First-principles data

hybrid DFT (HSE06) gives BePbPSb (Cc) a lowest optical phonon frequency at Γ (imaginary shown as negative) of 56.53 cm⁻¹. SevenNet-l3i5 (machine-learned potential) gives F6PdRb (R-3m) a lowest optical phonon frequency at Γ (imaginary shown as negative) of -53.45 cm⁻¹. MACE-MPA-0 (machine-learned potential) gives Al2Co2CuHfIr2 (P-4m2) a lowest optical phonon frequency at Γ (imaginary shown as negative) of 84.77 cm⁻¹. rigid-ion Morse (force field) gives Al2BaO8Ti2 (P-3) a lowest optical phonon frequency at Γ (imaginary shown as negative) of 95.73 cm⁻¹.